compound; symmetry; system; theory; remark; result
Ta5N6; P63/mcm; H migration by the interstitial mechanism, at the highest saddle for diffusion in three dimensions, H next to 1 N; DFT-r2SCAN; "the real crystal is probably full of vacancies, unlike this ideal one; rough, from a coarse k-mesh"; relaxation volume ΔV_rel 4.4 Å³
H-terminated Ge(111) (one H per surface Ge atom); -; etch step (*Ge)GeF3 + HF(g) → *GeH + GeF4(g) (HF breaking the last Ge-Ge back bond), 1.25 nm² surface cell; HSE06-D3(BJ)//r2SCAN+rVV10; its k-points omit Γ, so the gap may be too wide; bottom of the slab's unoccupied states relative to vacuum at the end of the step, with any evolved gas removed -3.06 eV
Ir; Fm-3m; randomly placed Ar atoms on Ir sites, 5.8 per 100 lattice sites; LDA on PBEsol geometries; -; Fermi-level DOS per atom 0.97 states/(eV atom)
beta-Ga2O3; C2/m; pair made of sulfur on the oxygen site and a hydrogen interstitial (S_O–H_i), 3-fold Ga-coordinated O site, mean distance 1.91 Å, total magnetic moment 0 μB for q = +3 and 1 μB for q = +2; DFT-r2SCAN; "one charge is never the lowest (negative U); the pair isn't bound at some charges; one vibration describes it poorly; such values missed their lab check"; "energy of the effective phonon mode at charge +3, 1D configuration coordinate for the +3/+2 transition 60 meV; energy of the effective phonon mode at charge +2, 1D configuration coordinate for the +3/+2 transition 35 meV"
interfacial Si in the Mo(110)/N-TaN(0001) coincidence interface (N-terminated TaN, WC structure type); -; Γ = 1/1.05 atoms/nm², 15:14 interface supercell, twisted by 0.4°, TaN lattice strained 1.4% and -0.7%; DFT-r2SCAN; "not checked against measurements; an idealized interface, with no sites tried inside the TaN"; E_seg at the most favorable segregation site, relative to a substitutional site in bulk Mo (negative if bound) -0.29 eV
4H-SiC; P63mc; S migration by the vacancy mechanism, path: the lowest for long-range travel within one plane, on Si's site, paired with a vacancy of Si, charge +1; DFT-HSE06; "a rival form or path lies close; not checked against measurements"; migration volume ΔVm = ∂Em/∂P 8.0 Å³
the reaction Ni(tmeda)Cl2* + Al(CH3)3* → Ni(tmeda)Cl* + Al(CH3)3Cl* on Ni(111); -; tmeda: tetramethylethylenediamine; harmonic transition-state theory on optB88-vdW//rev-vdW-DF2; "the same calculation in rev-vdW-DF2 missed its lab check on barriers; the path may rise further; only an estimate, as no saddle converged"; "log10(kf/s⁻¹) at 200 °C, per site at unit coverages 13.0; log10(kf/s⁻¹) at 300 °C, per site at unit coverages 13.1; log10(kf/s⁻¹) at 400 °C, per site at unit coverages 13.1"
cubic SrTiO3 (Pm-3m) with Ce on 12.5% of the Ti sites (2.1×10²¹ cm⁻³); -; periodic array of neutral dopants, at the undoped r2SCAN lattice, no spin-orbit coupling; TASK on r2SCAN geometries; "not checked against measurements; forms that distort the whole host were lower"; "mean energy of the Ce f level in the conduction band (above the valence band edge) 4.21 eV; bottom of the Ce f level in the conduction band (above the valence band edge) 3.65 eV; top of the Ce f level in the conduction band (above the valence band edge) 5.12 eV; filling of the Ce f level in the conduction band 0.0 %; share on Ce of the Ce f level in the conduction band 64 %"
surface reaction HCOOH_ads → HCOO_ads + H_ads on Rh(211) with 2.8 × 10¹⁴ cm⁻² of preadsorbed CH2CHCH2; -; surface cell area 1.07 nm²; harmonic transition-state theory on rev-vdW-DF2; this method missed its lab check on clean surfaces' barriers; "log10(kf/s⁻¹) at 200 °C 11.9; log10(kf/s⁻¹) at 300 °C 12.1; log10(kf/s⁻¹) at 400 °C 12.3; base-10 logarithm of the per-site reverse rate constant in s⁻¹ at 300 °C and unit coverages 4.8"
zircon-type ZrSiO4; -; platinum interstitial (Pt_i); DD-RSH-CAM; "a further charge may be stable; a lower state may be missing; the carriers may be the host's own; a charge may not be stable; this method missed its lab check"; lowest thermodynamically stable charge state -3 e
ZnO (zinc oxide); P6_3mc; interstitial Na at the threading screw (c-type) dislocation, screw dislocation, b = [0001], line parallel to b, lowest-energy core configuration found, 1 defect per 10.4 Å of dislocation length; dielectric-dependent r2SCAN hybrid on r2SCAN geometries; "the same calculation in r2SCAN missed its lab check in Si; the core shifts or is rebuilt, so it depends on the defects' spacing"; defect–dislocation interaction energy at defect charge q = +1, with attraction counted as positive 2.13 eV
ordered Hf0.5Zr0.5O2; Pc; oxygen self-interstitial (O_i), spin-polarized, total moment 1 μB at charge state -1 and 0 μB at charge state -2; DFT-HSE06; "one charge is never the lowest (negative U); the host also self-traps holes; such barriers missed their lab check, and real ones can be far lower"; non-radiative hole-capture barrier by Marcus theory, starting from charge state -2 0.00 eV
Al(EtCp)Cl adsorbed on Al-terminated Ni2Al3(10-11); -; -; r2SCAN+rVV10//rev-vdW-DF2; the same calculation in rev-vdW-DF2 missed its lab check; formation energy relative to Al(s), CH4(g), HCl(g) and H2(g) 4.99 eV
amorphous oxide of Ga and Zn in the atomic ratio 5:1; -; "O atom (bonded to 2 Ga and 1 Zn; to 3 Ga and 1 Zn without the defect; 3.68 Å from the defect) at interstitial H (charge -1; as a hydroxyl; nearest metals Ga at 2.3 Å, Ga at 2.6 Å, Ga at 2.7 Å, Zn at 3.0 Å and Ga at 3.2 Å)"; LAK on r2SCAN geometries; "such values missed their lab check; a learned potential made the glass; metals trap two of the electrons; includes a lasting rearrangement of the glass"; ¹⁷O quadrupole coupling C_Q (eQV_zz/h) 4.89 MHz
w-AlN; -; osmium on the aluminum site (Os_Al), defect charge -2, electron spin 3/2, point symmetry close to C_3v; DD-PBE0 on HSE06 geometries; -; "total net spin on aluminum atoms 0.37 electrons; total net spin on nitrogen atoms 0.66 electrons; total net spin on osmium atoms 1.97 electrons"
an O vacancy near the interface of GeO2 on Ge(001); -; 0.4 Å into the amorphous GeO2 from interface 1, at a site bonded to 2 Ge; HISS; "one site in one model; one charge is only metastable; the same calculation in HSE06 missed its lab check"; "thermodynamic charge-state transition energy (+1/0) from the top of the germanium valence band -0.21 eV; thermodynamic charge-state transition energy (0/-1) from the top of the germanium valence band 1.40 eV; thermodynamic charge-state transition energy (0/-2) from the top of the germanium valence band 1.05 eV"
a bilayer of α-In2Se3-type In2S3 (fourfold side down) on α-In2Se3-type In2S3 (fourfold side up) sliding from AcBbA BcCaB to AcBbA CaAbC stacking; -; at -4% biaxial strain, sites lettered from the bottom, anions in capitals; optB86b-vdW; "not checked against measurements; a layer's own planes slip at some shifts, so it may keep its form only by symmetry; this method probably binds layers somewhat too strongly"; energy per unit area required to separate the layers 19.36 meV/Å²
amorphous In-Ga-Zn oxide (In:Ga:Zn = 2:3:1); -; "O atom (bonded to 1 In, 1 Ga and 1 Zn; 2.92 Å from the defect) at interstitial H (charge -1; as H on metal; nearest metals Zn at 1.7 Å, Zn at 2.0 Å, In at 2.4 Å, In at 2.8 Å and Ga at 3.6 Å)"; HSE06 on r2SCAN geometries; "such values missed their lab check; a learned potential made the glass; usually not the lowest form at this charge; includes a lasting rearrangement of the glass"; ¹⁷O quadrupole coupling C_Q (eQV_zz/h) 4.85 MHz
gaseous Sn(CH3NCH2)(N(CH3)2)3; -; -; ωB97X-D3(BJ); -; electric dipole magnitude 1.16 D
bare Re(0001); -; ordered monolayer of the thiol C6H6S (R-SH → RS* + ½ H2, R = phenyl), 5.08 molecules per nm², 2 per cell; r2SCAN+rVV10 on rev-vdW-DF2 geometries; "this kind of calculation missed its lab check; such changes were mostly too negative"; work function change upon coating -2.13 eV
Ti2AlC (titanium aluminum carbide); P6_3/mmc; F trapped at a vacancy of Al; r2SCAN+rVV10 on rescaled r2SCAN geometries; not checked against measurements; "log10 of the vacancy concentration per host atom required to trap 50% of the F at 100 °C -24.6; log10 of the vacancy concentration per host atom required to trap 50% of the F at 400 °C -13.8; log10 of the vacancy concentration per host atom required to trap 50% of the F at 800 °C -8.8"
zircon-type HfSiO4; -; vanadium on the hafnium site, spin-polarized, total moment 2 μB at charge state -1 and 3 μB at charge state -2; DD-r2SCAN; such values missed their lab check; "vertical emission energy for recombination of a conduction band electron with the defect in charge state -1 1.53 eV; Franck-Condon photoionization energy for electron release from charge -2 4.13 eV; vertical emission energy for recombination of a valence band hole with the defect in charge state -2 4.46 eV; vertical photoionization energy for hole emission from charge state -1 7.06 eV"
bare monoclinic ZrO2(-111); -; ordered monolayer of the carboxylic acid C8H8O2 (R-COOH → RCOO* + H*, R = benzyl, H* on a surface anion), 2.25 molecules per nm², 1 per cell; r2SCAN+rVV10 on rev-vdW-DF2 geometries; not checked against measurements; reaction energy per molecule relative to the uncoated surface and gas-phase molecules (negative = favorable) -3.25 eV
a-InGaZnO (In:Ga:Zn = 2:1:3); -; "Zn atom (bonded to 4 O; to 5 O without the defect; 2.85 Å from the defect) at an O vacancy holding two H (charge 0; as two H on metals; the missing O was bonded to 2 In and 2 Zn; nearest metals In at 2.2 Å, In at 2.2 Å, Zn at 2.4 Å, Zn at 3.1 Å and Zn at 3.1 Å)"; DFT-r2SCAN; "not checked against measurements; a learned potential made the glass; with the core hole its sign may differ"; "initial-state Zn 1s core-level binding energy shift relative to the Zn average in the defect-free film 0.24 eV; Zn 1s binding energy shift in the initial-state approximation, relative to the same atom without the defect 0.23 eV"